{"formula": "Al(C2H5)2 adspecies on the Al termination of Al3Ta(110)", "xc": "rev-vdW-DF2", "shortest bond from adsorbate Al to surface Ta [Å]": 2.86, "shortest bond from adsorbate Al to surface Al [Å]": 3.02, "Al-C bond length within the adsorbate [Å]": 2.01, "C-C bond length within the adsorbate [Å]": 1.54}